## TaNbCN (P6̄m2, #187)
r²SCAN results
room-temperature resistivity: 33.6 μΩ·cm

## MgCd₂HgS₄ (I4̄2m, #121)
PBEsol results
cell volume per atom: 24.3 Å^3/atom

## ScHfAu₂ (Fm3̄m, #225)
PET-OMat-S (machine-learned potential) results
bulk modulus B0: 123 GPa

## CaNiO₂ (Cmcm, #63)
PBEsol results
cell volume per atom: 11.9 Å^3/atom

## Cd₅Se₃Te₂ (Imm2, #44), +0.8% (010) biaxial strain
HSE06 results
remark: without LO-TO splitting
highest optical phonon frequency at Γ: 186 cm⁻¹

## CsRbLi₂I₄ (Imm2, #44)
r²SCAN results
average distance from Rb to its 16 nearest neighbors: 4.317 Å

## LaYPtPd (Amm2)
HSEsol results
cell volume per atom: 23.1 Å^3/atom

## Zr₂Nb₂CoIrSi₄ (C222, #21)
MACE-MPA-0 (machine-learned potential) results
GH: 48.13 GPa
aggregate Young's modulus Y (VRH): 131.8 GPa
ν (Hill average): 0.369
longitudinal sound speed in the polycrystalline material: 5.570 km/s
speed of sound (shear waves, polycrystal): 2.538 km/s
Debye characteristic temperature from elastic data: 336.2 K